Calculated properties

compound & case & experiment & functional & computed lowest direct bandgap [eV] \\
\hline
periclase (magnesium oxide) & +0.8% [110] uniaxial strain & unstrained MgO (rock-salt, Fm-3m): band gap 7.8 eV (approximate) & HSE06 hybrid DFT & 6.447 \\